LiRuGa2 [Fm-3m, No. 225], (001) single crystal, transport along [110], fully diffuse surface scattering (p = 0) by r2SCAN + a Boltzmann size-effect model (remark: not checked against measurements; its bulk resistivity comes from a calculation that missed its lab check) -> thin-film resistivity at 295 K and 5 nm thickness 32.9 micro-ohm cm, thin-film resistivity at 295 K and 10 nm thickness 27.9 micro-ohm cm, thin-film resistivity at 295 K and 20 nm thickness 25.4 micro-ohm cm
yttrium aluminum garnet (Y3Al5O12), P on the O site (P_O), dopant-favourable growth limit, (Δμ_P, Δμ_O) = (-0.05, -4.25) eV with respect to the elements by r2SCAN with HSE06 band edges (remark: an unsure finite-size correction; not checked against measurements) -> formation energy at the VBM for charge state +5 -9.46 eV, formation energy at the VBM for charge state +4 -7.00 eV, formation energy at the VBM for charge state +3 -4.58 eV